{"compound": "CsIrO4", "space_group": "C2/c", "method": "DFT-r2SCAN", "D_calc [g/cm³]": 5.11, "cohesive energy per atom [eV/atom]": 4.18}
{"compound": "CuInGeSe4", "space_group": "I-4", "method": "DFT-HSE06", "calculated lowest direct bandgap [eV]": 1.62}